Simulation summary

Task: estimate the r2SCAN result for an H atom (of a hydroxyl; nearest O at 0.992 and 1.79 Å; its O has Zn at 2.02 Å (which has 4 O), In at 2.18 Å (6 O), In at 2.37 Å (6 O)) at interstitial H (charge +1; as a hydroxyl; nearest metals Zn at 2.4 Å, In at 2.6 Å, In at 2.7 Å, In at 3.0 Å and In at 3.1 Å) in amorphous oxide of In and Zn in the atomic ratio 5:1 (remark: such values missed their lab check, which had only other elements; a learned potential made the glass).
Answer: ²H quadrupole coupling C_Q (eQV_zz/h) 0.214 MHz and η (EFG) 0.06

Q: What does transition-state theory on rev-vdW-DF2//r2SCAN+rVV10 give for the etch step (*O)SiCl3 + Cl2(g) → *OCl + SiCl4(g) (Cl2 breaking the last Si-O back bond; once the site has reacted with 2 HCl) on α-cristobalite SiO2(101) with 4.9 Cl per nm² (1.63 nm² cell) (remark: r2SCAN+rVV10 missed its lab check on barriers; a lower path may exist)?
A: The log base 10 of the number of barrier crossings per second per open site from the gas at 25 °C and 1 Torr is -35.3, the log base 10 of the number of barrier crossings per second per open site from the gas at 250 °C and 1 Torr is -19.2, the log base 10 of the number of barrier crossings per second per open site from the gas at 600 °C and 1 Torr is -10.5, the log₁₀ of the surface reaction rate constant k (s⁻¹) from the adsorbed state at 25 °C is -29.9, the log₁₀ of the surface reaction rate constant k (s⁻¹) from the adsorbed state at 250 °C is -12.2 and the log₁₀ of the surface reaction rate constant k (s⁻¹) from the adsorbed state at 600 °C is -2.8.

Q: What does LAK on r2SCAN geometries give for a Zn atom (bonded to 5 O; 3.13 Å from the defect) at an O vacancy holding two H (charge +2; as one H on metal and a hydroxyl; the missing O was bonded to 4 In; nearest metals In at 2.1 Å, In at 2.3 Å, In at 2.5 Å, In at 2.6 Å and Ga at 3.3 Å) in amorphous oxide with a metal composition of In:Ga:Zn = 4:1:1 (remark: such values missed their lab check; a learned potential made the glass)?
A: The C_Q(⁶⁷Zn) is -18.0 MHz.

Task: estimate the PBEsol on r2SCAN geometries result for an extra Ni atom in amorphous HfAl2O5 (charge +3, Fermi level at mid-gap, mean over cells' lowest sites) (remark: not checked against measurements; a learned potential made the glass; the glass settled further in some cells).
Answer: formation energy in the Ni-rich limit (bulk Ni reference) 3.37 eV and solution energy (atomic Ni reference) -2.09 eV

Q: What does PBEsol on HSE06 geometries give for interstitial O (charge -2; 1.8 Å into the amorphous Al2O3 from the interface; nearest its centre are O at 0.0 Å, Al at 1.8 Å and Al at 1.9 Å) in a stack of amorphous Al2O3 on amorphous InGaZnO4 (remark: atoms' shifts narrowly missed their lab check; one small model of the interface; includes a wider rearrangement of the stack; atoms move off their sites)?
A: The defect-induced initial-state O 1s CLS of a single atom at 2.7 Å from the centre of the defect is -0.46 eV, the initial-state O 1s binding-energy shift caused by the defect (one atom 2.8 Å from the defect's centre, the 4th highest in value of 4 sorts there) is -0.36 eV, the defect-induced chemical shift of the oxygen 1s binding energy (initial state, one atom, 3rd highest value among 4 environments at 2.8 Å from the defect centre) is -0.29 eV, the initial-state O 1s BE shift due to the defect for the atom with the 2nd highest of 4 distinct values 2.8 Å from its center is -0.16 eV, the defect-induced chemical shift of the oxygen 1s binding energy (initial state, one atom, highest value among 4 environments at 2.8 Å from the defect centre) is -0.07 eV and the defect-induced initial-state O 1s CLS of a single atom at 3.0 Å from the centre of the defect is -0.25 eV.

Q: What does RPBE on rescaled r2SCAN geometries give for an extra C atom in amorphous Ir45Ta55 (in one cell, at the highest saddle of the easiest endless path, with nearby atoms Ir 1.99, Ta 2.07, Ta 2.22, Ta 2.24, Ta 2.45 Å away, without zero-point energy) (remark: not checked against measurements; for H in metallic glasses such barriers are mostly above the measured ones; a learned potential made the glass)?
A: The EP per atom, from diamond is 1.02 eV and the activation energy for diffusion is 1.87 eV.

Task: estimate the RPBE on rescaled r2SCAN geometries result for a freestanding 2.97 nm (112) film of tetragonal Al₃Ti (No. 139) (D022 structure, 13 atomic layers, 300 K, current along [11-1]) (remark: not checked against measurements; functionals differ widely on its moments).
Answer: ballistic conductance per unit width 13.8 G₀/nm, Sharvin conductance per unit area 0.355 ×10¹⁵ S/m², conductance per unit cross section relative to bulk in the ballistic limit 0.706 and bulk-normalized conductivity (CRTA, same τ as bulk) 0.467

Q: What does RPBE give for manganese at the Σ3 (111)[11̄0] symmetric tilt grain boundary in fcc iridium (one solute atom per 0.77 nm²) (remark: the same calculation in r2SCAN missed its lab check)?
A: The impurity segregation energy from substitutional solution in bulk iridium, energetically most favourable site (negative if bound) is -0.10 eV.

Q: What does HSE06-D3(BJ)//r2SCAN+rVV10 give for the etch step CHF3(g) → CHF2 (on 1 Al and 1 O) + F (on 1 Al) (CHF3 breaking its C-F bond) on adsorbate-free (11̄02) surface of alpha-phase Al₂O₃ (1.22 nm² cell) (remark: not checked against measurements)?
A: The adsorption energy E_ads before reaction (negative = exothermic) is -0.65 eV and the E_rxn (product minus isolated reactants) is -1.65 eV.

Task: estimate the harmonic transition-state theory on rev-vdW-DF2 result for HCOOH* dissociation to CHOH* + O* on C₆H₆/Mo(321) with 1.2 C₆H₆ species/nm² (1.67 nm² cell) (remark: this method missed its lab check on clean surfaces' barriers; any barrier to entering the layer is left out).
Answer: log10 of the reactive sticking coefficient at 300 °C, neglecting site blocking by the layer 0.0

Task: estimate the PBEsol result for ZrO₂:(Mg,Nb) in the polar Pca2₁ phase, on 6.25% and 12.5% of cation sites respectively (stress-free, one quasi-random Zr26Nb4Mg2O64 cell, single domain, axis 1 the long one and 3 along the polarization as counted from fluorite) (remark: not checked against measurements).
Answer: elastic tensor component C11 324 GPa, elastic tensor component C22 355 GPa, elastic tensor component C33 351 GPa, elastic tensor component C23 117 GPa, elastic tensor component C13 94 GPa and elastic tensor component C12 125 GPa

Q: What does HSE06-D3(BJ)//r2SCAN+rVV10 give for the etch step Br2(g) → Br (held as an anion, near the surface but with no covalent bond to it) + Br (on a further Ge and a further Ge), with the surface's Ge-Ge parted (the first reaction of Br2 near the Ge-Ge back bond of (*Ge)2GeBr2; once the site has reacted with 1 HBr) on germanium (100) surface in the 2×1 reconstruction with one hydrogen atom at each end of every dimer (1.28 nm² cell) (remark: not checked against measurements)?
A: The adsorption energy E_ads before reaction (negative = exothermic) is -0.53 eV and the E_rxn (product minus isolated reactants) is -0.83 eV.

Task: estimate the RPBE-D3//r2SCAN+rVV10 result for ClF3 adsorbed on fluorinated bixbyite In2O3(111), with 3.4 bridging F per nm² (coverage 0.56 per nm², intact) (remark: not checked against measurements; partly dissociated, with a bond stretched by over 18%; at best metastable, as a reacted form is lower in r2SCAN+rVV10).
Answer: adsorbate binding energy Eb (more negative = stronger binding) -1.08 eV

Q: What does PBEsol on HSE06 geometries give for the complex formed by Zr on the Ga site and Be on the Ga site (ZrGa–BeGa) in monoclinic Ga₂O₃ (charge +1, spin 1/2, on the Ga site with 4 O at a mean 1.84 Å and the Ga site with 6 O at a mean 2.00 Å, about C1 symmetry, nucleus: O with 1 Be at 1.61 Å and 2 Ga at 1.83 to 1.95 Å, 2.67 Å from the atom with the most spin)?
A: The isotropic ¹⁷O hyperfine constant A_iso is -3.10 MHz, the ¹⁷O anisotropic hfi parameter (A∥ − a)/2 is -10.1 MHz, the ¹⁷O NQCC is 4.64 MHz and the spin density integrated over the atom's Voronoi cell is 0.064 electrons.

Task: estimate the r2SCAN result for the recoil ejection of HfCl4 from the surface of initially bare amorphous HfO2, then modified (O replaced by 2 Cl: 5.0 per nm²) (kick along the outward normal to the group HfCl4 as a whole with ligands that it shared with its neighbours, which has 1 Hf-O, 1 Hf-Cl and 1 Cl-Hf bonds to the surface and whose Hf lies 1.94 Å below the highest atom, 1.19 nm² cell at 0 K) (remark: not checked against measurements; a learned potential made the glass).
Answer: unrelaxed removal energy of neutral HfCl₄ (all atoms fixed) 3.89 eV

Q: What does PBEsol on HSE06 geometries give for Ti on Hf's site next to interstitial H in HfZrO4 (Pc) (polar orthorhombic phase, Hf and Zr in alternate (001) planes, charge 0, spin 1/2, about C1 symmetry, nucleus: Hf with 7 O at 2.02 to 2.26 Å, 3.99 Å from the atom with the most spin) (remark: hardly checked against measurements for such a metal; the isotropic part lacks core polarization)?
A: The ¹⁷⁷Hf isotropic hyperfine parameter a_iso is 1.86 MHz and the dipolar ¹⁷⁷Hf hyperfine coupling constant T (A∥ = a_iso + 2T) is 0.15 MHz.

Q: What does r2SCAN+rVV10 give for a parallel bilayer of CdI2-type ZnBr2 on HfSe2 sliding from AbC AbC to AbC BcA stacking (sites lettered from the bottom, anions in capitals, strained to a common lattice) (remark: not checked against measurements; rough, as the fitted sliding curve is poor)?
A: The sliding barrier out of AbC AbC stacking is 16.54 meV per unit cell, the sliding barrier per unit area out of AbC AbC stacking is 1.367 meV Å⁻² and the sliding barrier out of AbC BcA stacking is 8.31 meV per unit cell.

Q: What does CCSD(T)//ωB97X-D3(BJ) give for the gas-phase dissociative ionization e⁻ + CuCp(OH) → Cu(OH)⁺ + Cp + 2 e⁻ (remark: not checked against measurements)?
A: The thermochemical reaction threshold ΔE(0 K) is 11.64 eV.

Q: What does r2SCAN with semicore states give for a Zn atom (bonded to 4 O at 1.94 to 2.02 Å) (the higher in coupling of 2 such) in amorphous oxide of Ga and Zn in the atomic ratio 1:1 (defect-free, quenched sample 5) (remark: such values missed their lab check; a learned potential made the glass)?
A: The C_Q(⁶⁷Zn) is 24.7 MHz.

Q: What does rev-vdW-DF2 give for an ordered monolayer of the sulfonic acid C4H10O3S (R-SO3H → RSO3* + H*, R = butyl, H* on a surface anion) on clean GaN(101̄0) surface (3.04 molecules per nm², 1 per cell) (remark: this kind of calculation missed its lab check; such tilts were far too large)?
A: The inclination of the molecular tails to the surface normal is 59 degrees.

Task: estimate the r2SCAN result for near-interface H interstitial in HfO₂/Si(001) (0.1 Å into the amorphous HfO2 from interface 2, the lower (001) face of Si against HfO2, bonded to 2 Si at charge +1, bonded to 1 Si at charge -1) (remark: one site in one model; a metastable level in HSE06; its rebonding leaves an atom further out short of a bond; the same calculation in HSE06 missed its lab check).
Answer: Fermi energy relative to the Si VBM at which charge states +1 and 0 are equally stable 0.34 eV

Q: What does LAK on r2SCAN geometries give for 4H-SiC (P63mc) with a substitutional Mg concentration of 3.0×10²¹/cm³ (6.25% of Si lattice sites) (periodic array of neutral dopants, site beside 4 C (quasi-cubic), at the undoped r2SCAN lattice, site symmetry 3m, no spin-orbit coupling) (remark: not checked against measurements; another form is close in energy, and other methods may prefer it; one dopant per cell can't show mixed charge states)?
A: The number of mobile carriers per dopant in the bands of the host is 0.00.

Q: What does a mean-field microkinetic model on r2SCAN+rVV10//rev-vdW-DF2 (worse than guessing on published processes) give for thermal ALD of RuSi on Ru/Si-terminated CsCl-type RuSi(110) from Ru(Me-amd)2(CO)2, then Si2H6 (doses: 10 Pa for 2 s then 100 Pa for 10 s, with 5 s purges, Me-amd: N,N'-dimethylacetamidinate) (remark: this model missed its lab check; growth from the precursor alone may be false; the model has no sink for the precursor's carbon, so any that stays limits growth; saturation is unsure, as dense layers rebuild the surface; no growth of RuSi, with solid Si3N4 favoured; that may be false, as this functional puts deposition too far uphill)?
A: The net areal density of Ru atoms added per cycle at 400 °C is 0.086 atoms/nm² and the net areal density of Si atoms added per cycle at 400 °C is 0.13 atoms/nm².

Q: What does HSE06 on r2SCAN+rVV10 geometries give for HfO₂ (Pca2₁) doped with Ti at 12.5% of the cation sublattice ((001) film at -2% biaxial strain, one quasi-random Hf28Ti4O64 cell, lowest unconstrained path found for polarization reversal in 32 formula units) (remark: not checked against measurements; the path passes a structure below both polar states)?
A: The ferroelectric switching barrier is 24.7 meV per formula unit.